Computed values

r2SCAN meta-GGA run on HfNi2Al5 (I4/mmm), (116) surface, no spin finished: surface energy = 1.8 J/m²
r2SCAN meta-GGA run on pyrochlore Gd2O7Ru2(2 1 0) surface (remark: may be polar) finished: surface energy = 1.7 J/m²